First-principles data

Ta2HfSi6 (001) surface in C222, #21, 6.6 Å thick film | GGA-PBEsol | surface energy 2.60 J m-2
KSbSe2 (001) surface in P2/c, #13, 12.5 Å thick film | DFT-LDA (remark: doubtful: it includes the strain energy of another functional's geometry) | surface energy 0.23 J m-2